{"formula": "orthorhombic WMo3Te8", "sg": "Imm2", "case": "neutral tungsten on the molybdenum site (site 2 of 2), 24 atoms per supercell, pure elements as reference", "xc": "GGA-PBE", "remark": "doubtful: it includes the strain energy of another functional's geometry", "formation enthalpy [eV]": 0.62}
{"formula": "orthorhombic Ti2SeS", "sg": "Imm2", "case": "tellurium substituting for selenium, Te doping level: 12.5%", "xc": "r²SCAN", "unit-cell parameter a [Å]": 3.363, "b [Å]": 6.651, "cell length c [Å]": 5.829, "mean dopant–neighbour distance over the 6 closest atoms [Å]": 2.645, "atomic volume change ΔΩ/Ω_0 [%]": 1.743}
{"formula": "AlIn7Ga4Te2Se10", "case": "atomically thin sheet", "xc": "GGA-PBE", "remark": "doubtful: it includes the strain energy of another functional's geometry", "formation enthalpy [eV per atom]": -0.50}
{"formula": "monoclinic Al3InGa2P2Sb4", "sg": "C2", "xc": "r2SCAN+rVV10", "remark": "doubtful: it includes the strain energy of another functional's geometry", "formation enthalpy [eV per atom]": -0.29}
{"formula": "trigonal K2As2SnS6", "sg": "P-3", "case": "magnesium substituting for arsenic, 1 in every 6 substituted", "xc": "GGA-PBEsol", "unit-cell parameter a [Å]": 6.494, "cell length c [Å]": 7.440, "mean dopant–neighbour distance over the 3 closest atoms [Å]": 2.517, "atomic volume change ΔΩ/Ω_0 [%]": -2.334}
{"formula": "rhombohedral Ga3AlP3As", "sg": "R3m", "case": "neutral phosphorus-site vacancy (site 3 of 3), 32-atom host supercell", "xc": "GGA-PBEsol", "average nearest-neighbor outward relaxation at the defect site [Å]": -0.150, "largest displacement of a host atom [Å]": 0.466}
{"formula": "rock salt HfC", "sg": "Fm-3m", "xc": "GGA-PBE", "density of electronic states g(E) within roughly 0.2 eV on either side of the Fermi level [states/eV per atom]": 0.138}
{"formula": "Ti3WAl8", "sg": "Amm2", "case": "Mn substituting for Ti (site 2 of 3), 1 in 9", "xc": "GGA-PBEsol", "density of electronic states g(E) within roughly 0.4 eV on either side of the Fermi level [states/eV per atom]": 0.535, "spin polarization near E_F [%]": 2.06, "total magnetization of the cell [μB]": 2.97, "maximum local spin moment [μB]": 2.650}
{"formula": "orthorhombic PbSnCl4", "sg": "Pmn2_1", "xc": "GGA-PBE", "average high-frequency dielectric constant": 4.518, "orientationally averaged refractive index in the long-wavelength limit": 2.126}
{"formula": "monoclinic Sb2GaP2As", "sg": "Cm", "xc": "PBE+D3(BJ)", "average interlayer spacing [Å]": 9.644}
{"formula": "CdHgZn3S5", "sg": "R3m", "case": "(11-20) surface, 5.9 Å film", "xc": "GGA-PBEsol", "calculated electronic band gap [eV]": 1.96}
{"formula": "cooperite (PtS)", "case": "(101) surface, 12.1 Å thick film", "xc": "GGA-PBEsol", "electron affinity χ [eV]": 4.95}
{"formula": "Zr2CS MAX phase", "xc": "GGA-PBEsol", "density of electronic states g(E) within roughly 0.4 eV on either side of the Fermi level [states/eV per atom]": 0.224}
{"formula": "trigonal TiSTe", "sg": "P3m1", "case": "atomically thin sheet, 3-layer slab", "xc": "LDA", "remark": "doubtful", "work function φ [eV]": 4.92}
{"formula": "tetragonal In3P2As (100) surface", "sg": "I-4m2", "case": "6.4 Å thick film", "xc": "GGA-PBE", "mean nearest-neighbour (NN) spacing [Å]": 2.583, "vertical distance between the film's topmost and bottommost nuclei [Å]": 4.880, "separation of the closest pair of atoms [Å]": 2.549}
{"formula": "trigonal GaAlSb2 (11-20) surface", "sg": "P3m1", "case": "11.0 Å thick film", "xc": "GGA-PBEsol", "ionization energy [eV]": 4.89}
{"formula": "HfTi3N2", "sg": "Amm2", "case": "(010) surface, 10.4 Å film", "xc": "GGA-PBEsol", "work function φ [eV]": 3.65}
{"formula": "hexagonal LaRu3Si2", "sg": "P6/mmm", "case": "gallium substituting for silicon, Ga doping level: 25%", "xc": "GGA-PBEsol", "density of electronic states g(E) within roughly 0.4 eV on either side of the Fermi level [states/eV per atom]": 0.907}
{"formula": "orthorhombic CoPt2NiAl4", "sg": "Amm2", "case": "copper substituting for platinum (site 2 of 2), with 25% copper and +1.5% equibiaxial strain parallel to (001) in the ordered crystal's frame", "xc": "GGA-PBEsol", "unit-cell parameter a [Å]": 4.331, "b [Å]": 5.698, "cell length c [Å]": 8.453, "mean dopant–neighbour distance over the 14 closest atoms [Å]": 2.735, "atomic volume change ΔΩ/Ω_0 [%]": -1.164}
{"formula": "Cu2O", "sg": "Pn-3m", "case": "(111) surface, 7.3 Å film", "xc": "PBEsol+U", "electron affinity χ [eV]": 4.26, "experiment": "Cu2O (Pn-3m): electron affinity 3.1 eV (approximate value)"}
{"formula": "HfZr3N4", "sg": "Cmmm", "case": "Nb substituting for Hf, 1 in 4", "xc": "PET-OMat-S (machine-learned potential)", "substitutional energy [eV]": 1.67}
{"formula": "Ga2Al2SiGeO10", "sg": "P1", "xc": "HSEsol", "remark": "doubtful: it includes the strain energy of another functional's geometry", "GaAlGeO5–GaAlSiO5 mixing energy (Pc endmembers as reference) [meV per atom]": 2.629}
{"formula": "fluorite-type CoSi2 (110) surface", "case": "3.8 Å thick film", "xc": "LDA", "remark": "doubtful: it includes the strain energy of another functional's geometry", "surface energy per unit area [J/m²]": 2.00}
{"formula": "orthorhombic W4GeSi7", "sg": "Amm2", "xc": "r²SCAN", "unit-cell parameter a [Å]": 9.128, "b [Å]": 4.562, "cell length c [Å]": 7.849}